DFT results

crystal & system & method & remark & result \\
\hline
thermal ALD of RhAl on Al/Rh-terminated RhAl(110) from [RhCl(CO)2]2, then Al(CH3)3 & doses: 10 Pa for 2 s then 100 Pa for 10 s, with 5 s purges & a mean-field microkinetic model on r²SCAN+rVV10//rev-vdW-DF2 (worse than guessing on published processes) & this model missed its lab check; growth from the precursor alone may be false; the model has no sink for the precursor's carbon, so any that stays limits growth; saturation is unsure, as dense layers rebuild the surface; unlimited, CVD-like growth from an endless supply of gas, with solid C favoured & net GPC (Al, 400 °C) 16 atoms/nm²; net GPC (Rh, 400 °C) 17 atoms/nm² \\
thermal ALD of RuAl on Al-terminated RuAl(100) from Ru(tmm)(CO)3, then Al(N(CH3)2)3, then H2 & doses: 10 Pa for 2 s then 100 Pa for 10 s then 100 Pa for 10 s, with 5 s purges, tmm: trimethylenemethane & a mean-field microkinetic model on optB88-vdW//rev-vdW-DF2 (worse than guessing on published processes) & this model missed its lab check; growth from the precursor alone may be false; the model has no sink for the precursor's carbon, so any that stays limits growth; no growth of RuAl, with solid C favoured; that may be false, as this functional puts deposition too far uphill & net GPC (Al, 100 °C) 0.00 atoms/nm²; net GPC (Ru, 100 °C) 0.00 atoms/nm²; net GPC (Al, 200 °C) 0.00 atoms/nm²; net GPC (Ru, 200 °C) 0.00 atoms/nm² \\
thermal ALD of NiAl on Al/Ni-terminated NiAl(110) from Ni(iPr-dad)2, then AlI3, then H2 & doses: 10 Pa for 2 s then 100 Pa for 10 s then 100 Pa for 10 s, with 5 s purges, iPr-dad: 1,4-diisopropyl-1,4-diazabutadiene & a mean-field microkinetic model on optB88-vdW//rev-vdW-DF2 (worse than guessing on published processes) & this model missed its lab check; the model has no sink for the precursor's carbon, so any that stays limits growth; no growth of NiAl, with solid AlN favoured; that may be false, as this functional puts deposition too far uphill; not yet steady & net GPC (Al, 100 °C) 0.00 atoms/nm²; net GPC (Ni, 100 °C) 0.095 atoms/nm² \\
thermal ALD of CoAl on Al/Co-terminated CoAl(110) from Co(acac)2, then Al(CH3CH(CH2)CH3)3 & doses: 10 Pa for 2 s then 100 Pa for 10 s, with 5 s purges, acac: acetylacetonate & a mean-field microkinetic model on rev-vdW-DF2 (worse than guessing on published processes) & this model missed its lab check; the model has no sink for the precursor's carbon, so any that stays limits growth; no growth of CoAl, with solid C favoured; that may be false, as this functional puts deposition too far uphill & net GPC (Al, 100 °C) 0.00 atoms/nm²; net GPC (Co, 100 °C) 0.00 atoms/nm² \\
thermal ALD of Al3Ti on Al-terminated Al3Ti(110) from TiCpCl3, then Al(CH3)3, then H2 & doses: 10 Pa for 2 s then 100 Pa for 10 s then 100 Pa for 10 s, with 5 s purges & a mean-field microkinetic model on RPBE//rev-vdW-DF2 (worse than guessing on published processes) & this model missed its lab check; the model has no sink for the precursor's carbon, so any that stays limits growth; no growth of Al3Ti, with solid C favoured; that may be false, as this functional puts deposition too far uphill; the co-reactant alone keeps depositing its own metal; not yet steady & net GPC (Al, 300 °C) 0.16 atoms/nm²; net GPC (Ti, 300 °C) 0.00 atoms/nm² \\
thermal ALD of Al3Sc on Al/Sc-terminated Al3Sc(111) from Sc(MeCp)3, then Al(CH3)3 & doses: 10 Pa for 2 s then 100 Pa for 10 s, with 5 s purges & a mean-field microkinetic model on r²SCAN+rVV10//rev-vdW-DF2 (worse than guessing on published processes) & this model missed its lab check; growth from the precursor alone may be false; the precursor already loosens a ligand as it lands; the model has no sink for the precursor's carbon, so any that stays limits growth; no growth of Al3Sc, with solid C favoured; that may be false, as this functional puts deposition too far uphill & net GPC (Al, 100 °C) 0.00 atoms/nm²; net GPC (Sc, 100 °C) 0.00 atoms/nm²; net GPC (Al, 200 °C) 0.00 atoms/nm²; net GPC (Sc, 200 °C) 0.00 atoms/nm² \\
thermal ALD of IrAl on Al/Ir-terminated IrAl(110) from Ir(EtCp)(cod), then Al(CH3)2Cl, then H2 & doses: 10 Pa for 2 s then 100 Pa for 10 s then 100 Pa for 10 s, with 5 s purges, cod: 1,5-cyclooctadiene & a mean-field microkinetic model on RPBE//rev-vdW-DF2 (worse than guessing on published processes) & this model missed its lab check; the model has no sink for the precursor's carbon, so any that stays limits growth; saturation is unsure, as dense layers rebuild the surface; no growth of IrAl, with solid C favoured; that may be false, as this functional puts deposition too far uphill & net GPC (Al, 400 °C) 0.0087 atoms/nm²; net GPC (Ir, 400 °C) 0.00 atoms/nm² \\
thermal ALD of Al3Ta on Al-terminated Al3Ta(110) from Ta(N(CH3)2)5, then AlH3(N(CH3)3) & doses: 10 Pa for 2 s then 100 Pa for 10 s, with 5 s purges & a mean-field microkinetic model on RPBE//rev-vdW-DF2 (worse than guessing on published processes) & this model missed its lab check; the model has no sink for the precursor's carbon, so any that stays limits growth; saturation is unsure, as dense layers rebuild the surface; the cycles deposit an excess of the co-reactant's metal; the co-reactant alone keeps depositing its own metal & net GPC (Al, 200 °C) 100 atoms/nm²; net GPC (Ta, 200 °C) 0.00 atoms/nm²; net GPC (Al, 300 °C) 3500 atoms/nm²; net GPC (Ta, 300 °C) 0.00 atoms/nm²; net GPC (Al, 400 °C) 24000 atoms/nm²; net GPC (Ta, 400 °C) 0.00 atoms/nm² \\
thermal ALD of TiAl on Al-terminated γ-TiAl(110) from TiBr4, then Al(CH3CH(CH2)CH3)3 & doses: 10 Pa for 2 s then 100 Pa for 10 s, with 5 s purges & a mean-field microkinetic model on optB88-vdW//rev-vdW-DF2 (worse than guessing on published processes) & this model missed its lab check; saturation is unsure, as dense layers rebuild the surface; self-limited growth, off the film's composition, with solid TiC favoured; the amount may depend on the film's assumed reach & net GPC (Al, 300 °C) 14 atoms/nm²; net GPC (Ti, 300 °C) 4.8 atoms/nm² \\
thermal ALD of CuAl2 on Al-terminated θ-CuAl2(001) from Cu(dmap)2, then AlI3, then H2 & doses: 10 Pa for 2 s then 100 Pa for 10 s then 100 Pa for 10 s, with 5 s purges, dmap: 1-dimethylamino-2-propoxide & a mean-field microkinetic model on RPBE//rev-vdW-DF2 (worse than guessing on published processes) & this model missed its lab check; the precursor already loosens a ligand as it lands; the model has no sink for the precursor's carbon, so any that stays limits growth; saturation is unsure, as dense layers rebuild the surface; no growth of CuAl2, with solid Al2O3 favoured; that may be false, as this functional puts deposition too far uphill & net GPC (Al, 100 °C) 0.00 atoms/nm²; net GPC (Cu, 100 °C) 0.00 atoms/nm²; net GPC (Al, 200 °C) 0.00 atoms/nm²; net GPC (Cu, 200 °C) 0.00 atoms/nm²; net GPC (Al, 300 °C) -0.056 atoms/nm²; net GPC (Cu, 300 °C) -0.027 atoms/nm² \\